Computed values

Calculations on ZnSiN2 [P21/c] (-1.5% biaxial strain in the (001) plane) with DFT-PBE yield an average electron effective mass of 0.32 m_0.
With DFT-PBE, we obtain for BaLa3Sb3S [P-6m2] (at 1.5 GPa) a cell length a of 5.451 Å, a length of lattice vector c of 12.03 Å, a density of 5.105 g/cm3, a mean nearest-neighbour (NN) spacing of 3.024 Å, a shortest S nearest-neighbour distance of 2.816 Å and a maximum distance from S to its first-shell neighbors of 3.147 Å.